compound & symmetry & system & method & remark & result \\
\hline
RbFeS$_2$O$_8$ & P-3 & neutral S self-interstitial, 36-atom cell & DFT-PBEsol & not the ground state & net magnetic moment of the simulation cell (spin only) 15 μ_B; largest local spin magnetic moment μ$_{spin}$ 3.913 μ_B \\
SrCu$_2$O$_2$ (strontium copper oxide) & I4$_1$/amd & Te dopant on a Cu site, 1 in 12 & r2SCAN+rVV10 & doubtful & net magnetic moment of the simulation cell (spin only) 0.497 μ_B; largest local spin magnetic moment μ$_{spin}$ 0.083 μ_B \\
SrWO$_4$ (strontium tungsten oxide) & C2/c & Zr dopant on a Sr site, 1 in 4 & DFT-r2SCAN & doubtful: the moment doesn't fit the electron count, so bands are partly filled on this k-mesh & net magnetic moment of the simulation cell (spin only) 0.956 μ_B; largest local spin magnetic moment μ$_{spin}$ 0.287 μ_B \\
TeO$_3$ & R-3c & P dopant on a Te site, 1 in 8 & TASK & - & net magnetic moment of the simulation cell (spin only) 0.999 μ_B; largest local spin magnetic moment μ$_{spin}$ 0.152 μ_B \\
SiO$_2$ & Ama2 & H dopant on an O site (site 1 of 3), 1 in 32 & r2SCAN+rVV10 & - & net magnetic moment of the simulation cell (spin only) 1 μ_B; largest local spin magnetic moment μ$_{spin}$ 0.097 μ_B \\
SrNiTeO$_6$ & P312 & neutral Sr self-interstitial, 27-atom cell & PBEsol+SOC & - & net magnetic moment of the simulation cell (spin only) 2 μ_B; largest local spin magnetic moment μ$_{spin}$ 0.679 μ_B; largest magnitude of the atomic orbital moment μ$_L$ 0.048 μ_B \\
HfSn$_3$S$_6$Se$_2$ & P3m1 & neutral Sn self-interstitial, 36-atom cell & SCAN+rVV10 & doubtful: the moment doesn't fit the electron count, so bands are partly filled on this k-mesh & net magnetic moment of the simulation cell (spin only) 0.625 μ_B; largest local spin magnetic moment μ$_{spin}$ 0.033 μ_B \\
2H-WS$_2$ & P6$_3$/mmc & Zr dopant on a W site, 1 in 8 & r2SCAN+rVV10 & doubtful & net magnetic moment of the simulation cell (spin only) 0.312 μ_B; largest local spin magnetic moment μ$_{spin}$ 0.050 μ_B \\
SrGa$_2$Se$_2$Te$_2$ & Cccm & neutral Ga vacancy, 28-atom cell & PBEsol+D3 & doubtful & net magnetic moment of the simulation cell (spin only) 0.493 μ_B; largest local spin magnetic moment μ$_{spin}$ 0.133 μ_B \\
Nd2Sn2O7 & Fd-3m & neutral O vacancy (next to 4 Nd), 44-atom cell & DFT-PBEsol & - & net magnetic moment of the simulation cell (spin only) 26 μ_B; largest local spin magnetic moment μ$_{spin}$ 3.018 μ_B \\
Ba$_3$Cr$_2$S$_6$ (barium chromium sulfide) & R-3c & La dopant on a Ba site, 1 in 12 & AM05 & not the ground state & net magnetic moment of the simulation cell (spin only) 25 μ_B; largest local spin magnetic moment μ$_{spin}$ 3.629 μ_B \\
In$_3$Se$_2$S & P3m1 & neutral In vacancy (site 1 of 6), 36-atom cell & r2SCAN+D3(BJ)-ATM & doubtful: the moment doesn't fit the electron count, so bands are partly filled on this k-mesh & net magnetic moment of the simulation cell (spin only) 0.556 μ_B; largest local spin magnetic moment μ$_{spin}$ 0.071 μ_B \\
LuH$_2$O$_2$Cl & Pnma & S dopant on a Cl site, 1 in 8 & DFT-PBEsol & - & net magnetic moment of the simulation cell (spin only) 1 μ_B; largest local spin magnetic moment μ$_{spin}$ 0.554 μ_B \\
Cr-Ga compound CrGa$_3$ & P4$_2$/mnm & neutral Ga vacancy (2-fold site), 32-atom cell & PBEsol+SOC & doubtful: the moment doesn't fit the electron count, so bands are partly filled on this k-mesh & net magnetic moment of the simulation cell (spin only) 1.148 μ_B; largest local spin magnetic moment μ$_{spin}$ 0.518 μ_B; largest magnitude of the atomic orbital moment μ$_L$ 0.006 μ_B \\
Ba2TiO4 & P21/c & Rh substituting for Ti, 1 in 4 & GAM & - & net magnetic moment of the simulation cell (spin only) 0.999 μ_B; largest local spin magnetic moment μ$_{spin}$ 0.535 μ_B \\
Sc4HfTiO10 & Cm & Cd substituting for Sc (site 1 of 4), 1 in 12 & r2SCAN+D3(BJ)-ATM & - & net magnetic moment of the simulation cell (spin only) 1 μ_B; largest local spin magnetic moment μ$_{spin}$ 0.483 μ_B \\